- reaction Ni(dmap)2* → Ni(CH3N(CH3)CHCH(CH3)O)(dmap)* + H* on Ni/Si-terminated NiSi(111), dmap: 1-dimethylamino-2-propoxide: harmonic transition-state theory on rev-vdW-DF2 (remark: this method missed its lab check on barriers; the surface itself rearranges; DFT didn't follow the whole path) decadic logarithm of the forward rate coefficient in s⁻¹ at 200 °C -6.0, decadic logarithm of the forward rate coefficient in s⁻¹ at 300 °C -2.7, decadic logarithm of the forward rate coefficient in s⁻¹ at 400 °C -0.4, log10 of the reverse rate coefficient in s⁻¹ per surface site at 300 °C, for unit coverages of the reacting species -20.0, common logarithm of the reaction probability per molecule striking the surface from the gas at 300 °C -0.1
- dissociation of adsorbed CH₃C(CH)O into adsorbed CH₃C(C)O and H on Mo(110): harmonic transition-state theory on RPBE//rev-vdW-DF2 decadic logarithm of the forward rate coefficient in s⁻¹ at 200 °C 6.8, decadic logarithm of the forward rate coefficient in s⁻¹ at 300 °C 7.9, decadic logarithm of the forward rate coefficient in s⁻¹ at 400 °C 8.7, log10 of the reverse rate coefficient in s⁻¹ per surface site at 300 °C, for unit coverages of the reacting species 4.3
- reaction Rh(acac)(cod)* + O* → Rh(cyclo[CH2CH2CHCHCH2CHCHCH])(acac)* + OH* on Rh(211), acac: acetylacetonate, cod: 1,5-cyclooctadiene: harmonic transition-state theory on RPBE//rev-vdW-DF2 (remark: further bonds break past the saddle) 200 °C forward rate constant per site at unit coverages, log10(k/s⁻¹) -1.1, 300 °C forward rate constant per site at unit coverages, log10(k/s⁻¹) 1.4, 400 °C forward rate constant per site at unit coverages, log10(k/s⁻¹) 3.1, log10 of the reverse rate coefficient in s⁻¹ per surface site at 300 °C, for unit coverages of the reacting species -11.1
- dissociation of adsorbed CCHCHCHCHC into adsorbed CCHCHCCHC and H on Ru(101̄1): harmonic transition-state theory on rev-vdW-DF2 (remark: this method missed its lab check on barriers) decadic logarithm of the forward rate coefficient in s⁻¹ at 200 °C 11.5, decadic logarithm of the forward rate coefficient in s⁻¹ at 300 °C 11.8, decadic logarithm of the forward rate coefficient in s⁻¹ at 400 °C 12.0, log10 of the reverse rate coefficient in s⁻¹ per surface site at 300 °C, for unit coverages of the reacting species 6.8
- the reaction Ir(EtCp)* → Ir* + (EtCp)* on Al/Ir-terminated IrAl(110): harmonic transition-state theory on r²SCAN+rVV10//rev-vdW-DF2 (remark: the same calculation in rev-vdW-DF2 missed its lab check on barriers; the barrier may be too low, as DFT didn't follow the whole path; a much lower path may exist; DFT didn't follow the whole path) decadic logarithm of the forward rate coefficient in s⁻¹ at 200 °C -11.7, decadic logarithm of the forward rate coefficient in s⁻¹ at 300 °C -7.5, decadic logarithm of the forward rate coefficient in s⁻¹ at 400 °C -4.6, log10 of the reverse rate coefficient in s⁻¹ per surface site at 300 °C, for unit coverages of the reacting species 3.2
- reaction Ir(acac)(CO)2* → Ir(acac)(CO)* + CO* on Ir(111) precovered with 5.0 O per nm², 1.61 nm² cell, acac: acetylacetonate: harmonic transition-state theory on rev-vdW-DF2 (remark: this method missed its lab check on clean surfaces' barriers; may be too fast, as any rise to the separated fragments isn't counted) decadic logarithm of the forward rate coefficient in s⁻¹ at 200 °C 7.2, decadic logarithm of the forward rate coefficient in s⁻¹ at 300 °C 8.2, decadic logarithm of the forward rate coefficient in s⁻¹ at 400 °C 9.0, log10 of the reactive sticking coefficient at 300 °C, neglecting site blocking by the layer 0.0
- iodine-assisted abstraction H₂O* + I* → HI* + OH* on Ni-terminated δ-Ni₂Si(100) (axes b < a < c): harmonic transition-state theory on RPBE//rev-vdW-DF2 200 °C forward rate constant per site at unit coverages, log10(k/s⁻¹) -1.5, 300 °C forward rate constant per site at unit coverages, log10(k/s⁻¹) 0.7, 400 °C forward rate constant per site at unit coverages, log10(k/s⁻¹) 2.3, log10 of the reverse rate coefficient in s⁻¹ per surface site at 300 °C, for unit coverages of the reacting species 11.2
- CH₃NH* → CH₃* + NH* on hex. MoSi₂(101̄1) (Si-term.): harmonic transition-state theory on optB88-vdW//rev-vdW-DF2 (remark: the same calculation in rev-vdW-DF2 missed its lab check on barriers) decadic logarithm of the forward rate coefficient in s⁻¹ at 200 °C -9.1, decadic logarithm of the forward rate coefficient in s⁻¹ at 300 °C -5.1, decadic logarithm of the forward rate coefficient in s⁻¹ at 400 °C -2.2, log10 of the reverse rate coefficient in s⁻¹ per surface site at 300 °C, for unit coverages of the reacting species -9.5
- dissociation of adsorbed Pt(CO) into adsorbed Pt and CO on the Si-terminated (011) surface of PtSi (lattice parameters b < a < c): harmonic transition-state theory on rev-vdW-DF2 (remark: this method missed its lab check on barriers) decadic logarithm of the forward rate coefficient in s⁻¹ at 200 °C -3.3, decadic logarithm of the forward rate coefficient in s⁻¹ at 300 °C -0.5, decadic logarithm of the forward rate coefficient in s⁻¹ at 400 °C 1.4, log10 of the reverse rate coefficient in s⁻¹ per surface site at 300 °C, for unit coverages of the reacting species 11.7
- WCl₃_ads → WCl₂_ads + Cl_ads on silicon-terminated tetragonal WSi₂(112): harmonic transition-state theory on rev-vdW-DF2 (remark: this method missed its lab check on barriers) decadic logarithm of the forward rate coefficient in s⁻¹ at 200 °C 12.2, decadic logarithm of the forward rate coefficient in s⁻¹ at 300 °C 12.3, decadic logarithm of the forward rate coefficient in s⁻¹ at 400 °C 12.3, log10 of the reverse rate coefficient in s⁻¹ per surface site at 300 °C, for unit coverages of the reacting species 8.5
- elementary step cyclo[C(O)CCHCHCHCHCHCH]* → cyclo[C(O)CCCHCHCHCHCH]* + H* on the Cu(111) surface: harmonic transition-state theory on optB88-vdW//rev-vdW-DF2 (remark: the same calculation in rev-vdW-DF2 missed its lab check on barriers) decadic logarithm of the forward rate coefficient in s⁻¹ at 200 °C -0.2, decadic logarithm of the forward rate coefficient in s⁻¹ at 300 °C 2.3, decadic logarithm of the forward rate coefficient in s⁻¹ at 400 °C 4.1, log10 of the reverse rate coefficient in s⁻¹ per surface site at 300 °C, for unit coverages of the reacting species 7.2
- reaction Al(Me-amd)(C2H5)2* → Al(C2H5)2* + Me-amd* on Al-terminated RuAl(100), Me-amd: N,N'-dimethylacetamidinate: harmonic transition-state theory on r²SCAN+rVV10//rev-vdW-DF2 (remark: the same calculation in rev-vdW-DF2 missed its lab check on barriers) decadic logarithm of the forward rate coefficient in s⁻¹ at 200 °C 3.4, decadic logarithm of the forward rate coefficient in s⁻¹ at 300 °C 5.2, decadic logarithm of the forward rate coefficient in s⁻¹ at 400 °C 6.4, log10 of the reverse rate coefficient in s⁻¹ per surface site at 300 °C, for unit coverages of the reacting species 5.7, common logarithm of the reaction probability per molecule striking the surface from the gas at 300 °C 0.0
- reaction ScCp2Cl* → ScCp2* + Cl* on Al/Sc-terminated Al3Sc(111): harmonic transition-state theory on optB88-vdW//rev-vdW-DF2 (remark: the same calculation in rev-vdW-DF2 missed its lab check on barriers) decadic logarithm of the forward rate coefficient in s⁻¹ at 200 °C 9.5, decadic logarithm of the forward rate coefficient in s⁻¹ at 300 °C 10.0, decadic logarithm of the forward rate coefficient in s⁻¹ at 400 °C 10.4, log10 of the reverse rate coefficient in s⁻¹ per surface site at 300 °C, for unit coverages of the reacting species 10.8, common logarithm of the reaction probability per molecule striking the surface from the gas at 300 °C 0.0
- reaction Ni(acac)2* → Ni(acac)* + acac* on Al/Ni-terminated NiAl(110) precovered with 1.8 acac per nm², 1.64 nm² cell, acac: acetylacetonate: harmonic transition-state theory on r²SCAN+rVV10//rev-vdW-DF2 (remark: the same calculation in rev-vdW-DF2 missed its lab check on clean surfaces' barriers; DFT didn't follow the whole path; may be too fast, as any rise to the separated fragments isn't counted) decadic logarithm of the forward rate coefficient in s⁻¹ at 200 °C 0.8, decadic logarithm of the forward rate coefficient in s⁻¹ at 300 °C 2.9, decadic logarithm of the forward rate coefficient in s⁻¹ at 400 °C 4.3, log10 of the reactive sticking coefficient at 300 °C, neglecting site blocking by the layer 0.0
- CHNH* ⟶ HCN* + H* dissociation on the mixed Ru/Si-terminated (110) facet of RuSi (CsCl type): harmonic transition-state theory on RPBE//rev-vdW-DF2 decadic logarithm of the forward rate coefficient in s⁻¹ at 200 °C -2.6, decadic logarithm of the forward rate coefficient in s⁻¹ at 300 °C 0.1, decadic logarithm of the forward rate coefficient in s⁻¹ at 400 °C 2.0, log10 of the reverse rate coefficient in s⁻¹ per surface site at 300 °C, for unit coverages of the reacting species 1.4
- surface decomposition of CH₃O* to CH₃* + O* on the Si termination of TaSi₂(101̄2): harmonic transition-state theory on optB88-vdW//rev-vdW-DF2 (remark: the same calculation in rev-vdW-DF2 missed its lab check on barriers; a structure isn't fully relaxed; the surface itself rearranges) decadic logarithm of the forward rate coefficient in s⁻¹ at 200 °C 2.1, decadic logarithm of the forward rate coefficient in s⁻¹ at 300 °C 4.1, decadic logarithm of the forward rate coefficient in s⁻¹ at 400 °C 5.6